BEEF-vdW gives a gold-for-palladium substitution (Au$_{Pd}$) in In$_7$Pd$_3$ (Im$\bar{3}$m) (substitution level 1/12) (remark: doubtful: it includes the strain energy of another functional's geometry) a substitution energy of 0.77 eV.